{"formula": "BiInSe3", "sg": "R3m", "xc": "PET-OMat-S+D3(BJ) (machine-learned potential)", "formation energy [eV/atom]": -0.45}
{"formula": "Co3FeTi4", "sg": "P4/mmm", "xc": "DFT (r2SCAN)", "remark": "doubtful", "density of states within about 0.2 eV of the Fermi level [states/eV per atom]": 0.534, "spin polarisation near the Fermi level [%]": 60.77, "largest spin moment on one atom [μB]": 1.427}
{"formula": "HfTaO4", "sg": "P-421m", "xc": "DFT (PBEsol)", "formation energy [eV/atom]": -3.01}
{"formula": "AuFe2MoN", "sg": "P4/mmm", "xc": "mBEEF", "magnetic moment [μB/atom]": 1.04}
{"formula": "WPt2Se3Te3", "sg": "Cm", "case": "at 4 GPa", "xc": "optB88-vdW", "density of states within about 0.2 eV of the Fermi level [states/eV per atom]": 0.619}
{"formula": "P4Pb3", "sg": "P-43m", "xc": "revTPSS", "volume [Å³/atom]": 27.1}
{"formula": "HgTe", "sg": "P6422", "xc": "Stillinger-Weber (force field)", "bulk modulus [GPa]": 53, "experiment": "HgTe (zincblende, F-43m): bulk modulus 42.3 GPa"}
{"formula": "AgAuO2Sn", "sg": "C2/c", "xc": "hybrid DFT (HSE06)", "volume [Å³/atom]": 17.2}